First-principles data

According to r²SCAN+rVV10 on rescaled rev-vdW-DF2 geometries, As in place of one Rh atom 0.8 Å below the Si-terminated MnP-type RhSi(011) surface (axes b < a < c, As relaxes off the site) (remark: the same calculation in rev-vdW-DF2 missed its lab check on pure metals; metastable, as the impurity lies lower away from the site; reference state: a whole plane shifted sideways, so it may depend on the slab's size) has a segregation energy E_seg with respect to the same type of site at a depth of 3.3 Å (negative if this site is favoured) of -1.43 eV. At the RPBE on r²SCAN geometries level, Zn substituting for Ru at the (111) coherent twin boundary in Ru [Fm-3m, no. 225] (remark: not checked against measurements; the reference site may not be converged) shows a segregation energy at the site closest to the fault plane (negative = bound) of 0.140 eV and an E_seg at the most stable site near the fault, negative for binding of -0.079 eV. According to DFT-r2SCAN, Li on W's site at the top of the slip by 1/2[1-11] on (110) in W [Im-3m] (remark: not checked against measurements; the reference site may not be converged) has a segregation energy at the site closest to the fault plane (negative = bound) of -0.645 eV and a Δγ per 1% of sites (dilute random solution estimate) of -30.3 mJ/m². According to PBEsol on r²SCAN geometries, Ga-site Ca at an IDB* on the (10-10) plane in GaN [P6_3mc, no. 186] (charge -1) (remark: not checked against measurements) has a segregation energy at the site closest to the fault plane (negative = bound) of -0.198 eV. At the DFT-r2SCAN level, Ge substituting for Al at the unstable stacking fault for 1/6[11-2] slip on (111) in Al [Fm-3m, no. 225] (remark: not checked against measurements) shows a segregation energy at the site closest to the fault plane (negative = bound) of -0.113 eV and a Δγ per 1% of sites (dilute random solution estimate) of -6.4 mJ/m². At the RPBE on rescaled rev-vdW-DF2 geometries level, the NiSi2(111) slab with one Al atom substituted at the Ni site 0.7 Å below its Si-terminated surface (remark: the same calculation in rev-vdW-DF2 missed its lab check on pure metals; reference state: metastable, as a structure with a displaced host atom lies lower) shows a segregation energy E_seg with respect to the same type of site at a depth of 3.8 Å (negative if this site is favoured) of -0.83 eV. According to PBEsol on r²SCAN geometries, Fe on Zn's site at the prismatic stacking fault on (11-20) in ZnO [P63mc] (with a shift of 1/2[1-101], charge +1) (remark: not checked against measurements) has a segregation energy at the site closest to the fault plane (negative = bound) of -0.022 eV and an E_seg at the most stable site near the fault, negative for binding of -0.078 eV. According to DFT-r2SCAN, Si substituting for Sb at the (111) coherent twin boundary in GaSb [F-43m, no. 216] (a rotation twin, charge -1) (remark: not checked against measurements) has a dopant segregation energy at the site closest to the fault plane, taken from the side of the polar fault with the lower dopant energy, negative values meaning segregation is favored of 0.043 eV and a minimum segregation energy over sites near the planar fault, for the side of the polar fault on which the defect has the lower energy, negative if bound to the fault of 0.000 eV. According to DFT-r2SCAN, Sc-site Mg at the (111) superlattice intrinsic stacking fault in Al3Sc [Pm-3m, no. 221] (with a shift of 1/3[-1-12]) (remark: not checked against measurements) has a segregation energy at the site closest to the fault plane (negative = bound) of -0.280 eV and a Δγ per 1% of sites (dilute random solution estimate) of -5.3 mJ/m². According to HSE06 on r²SCAN geometries (VASP), Hf_Si at the (0001) double Shockley stacking fault (2SSF) of type (6,2) in SiC [P6_3mc, no. 186] (4H polytype, Zhdanov numbers counted towards the Si face, charge 0) (remark: not checked against measurements) has a ΔE_seg = E(site nearest fault plane) − E(bulk cubic site) of 0.202 eV and an E_seg at the lowest-energy site near the fault (referenced to the cubic site in the bulk, negative means bound) of 0.193 eV. According to RPBE on r²SCAN geometries, boron on the silicon sublattice at the (110) stacking fault in WSi2 [I4/mmm, no. 139] (with a shift of 1/4[1-11]) (remark: not checked against measurements) has a segregation energy at the site closest to the fault plane (negative = bound) of -0.214 eV. At the DFT-r2SCAN level, Ir substituting for Ta at the unstable stacking fault for 1/2[1-11] slip on (110) in Ta [Im-3m, no. 229] (remark: not checked against measurements) shows a segregation energy at the site closest to the fault plane (negative = bound) of 0.250 eV, an E_seg at the most stable site near the fault, negative for binding of 0.022 eV and a Δγ per 1% of sites (dilute random solution estimate) of 18.4 mJ/m². At the RPBE on r²SCAN geometries level, Bi substituting for Cu at the (111) coherent twin boundary in Cu [Fm-3m, no. 225] (remark: not checked against measurements) shows a segregation energy at the site closest to the fault plane (negative = bound) of -0.058 eV. At the DFT-r2SCAN level, Al substituting for Rh at an intrinsic stacking fault (ISF) on (111) in Rh [Fm-3m, no. 225] (remark: not checked against measurements) shows a segregation energy at the site closest to the fault plane (negative = bound) of -0.157 eV. According to PBEsol on r²SCAN geometries, S substituting for Au at the unstable stacking fault for 1/6[11-2] slip on (111) in Au [Fm-3m, no. 225] (remark: not checked against measurements; a lower structure may be missing) has a segregation energy at the site closest to the fault plane (negative = bound) of -0.124 eV. According to HSE06 on r²SCAN geometries, Mg substituting for Cd at an intrinsic stacking fault (ISF) on (111) in CdTe [F-43m, no. 216] (charge 0) (remark: not checked against measurements) has a segregation energy at the site closest to the fault plane (negative = bound) of -0.004 eV. According to DFT-r2SCAN, Mn substituting for B at an intrinsic stacking fault (ISF) on (111) in BN [F-43m, no. 216] (charge -1) (remark: not checked against measurements) has a dopant segregation energy at the site closest to the fault plane, taken from the side of the polar fault with the lower dopant energy, negative values meaning segregation is favored of -0.307 eV. At the PBEsol on rescaled r²SCAN geometries (VASP) level, Sb on Ga's site at the intrinsic stacking fault on (111) in GaP [F-43m] (charge 0) (remark: not checked against measurements) shows a segregation energy at the site closest to the fault plane (negative = bound) of -0.275 eV. According to HSE06 on r²SCAN geometries (VASP), Se substituting for As at an intrinsic stacking fault (ISF) on (111) in GaAs [F-43m, no. 216] (charge +1) (remark: not checked against measurements; uncertain by about 0.005 eV from the potential step across the fault) has a dopant segregation energy at the site closest to the fault plane, taken from the side of the polar fault with the lower dopant energy, negative values meaning segregation is favored of -0.021 eV. According to RPBE on r²SCAN geometries, vanadium on the tantalum sublattice at the (0001) stacking fault in TaSi2 [P6_222, no. 180] (with a shift of 1/6[2-1-10]) (remark: not checked against measurements) has a segregation energy at the site closest to the fault plane (negative = bound) of 0.173 eV and an E_seg at the most stable site near the fault, negative for binding of 0.030 eV. According to PBEsol on r²SCAN geometries, Rh substituting for Ti at the unstable stacking fault for 1/3[-12-10] slip on (10-10) in Ti [P6_3/mmc, no. 194] (remark: not checked against measurements) has a segregation energy at the site closest to the fault plane (negative = bound) of -0.237 eV and an E_seg at the most stable site near the fault, negative for binding of -0.410 eV. At the PBEsol on r²SCAN geometries level, Si substituting for Ir at an intrinsic stacking fault (ISF) on (111) in Ir [Fm-3m, no. 225] (remark: not checked against measurements) shows a segregation energy at the site closest to the fault plane (negative = bound) of -0.250 eV. According to RPBE on rescaled rev-vdW-DF2 geometries, Co/Si-terminated CoSi(100) with one Co atom 0.9 Å below the surface replaced by W (remark: the same calculation in rev-vdW-DF2 missed its lab check on pure metals) has a segregation energy E_seg with respect to the same type of site at a depth of 4.3 Å (negative if this site is favoured) of -0.80 eV. According to PBEsol on r²SCAN geometries, Ni on Ru's site at the antiphase boundary on (110) in RuAl [Pm-3m] (with a shift of 1/2[1-11], after sliding sideways from the ideal structure) (remark: not checked against measurements) has a segregation energy at the site closest to the fault plane (negative = bound) of 0.437 eV and an E_seg at the most stable site near the fault, negative for binding of -0.020 eV.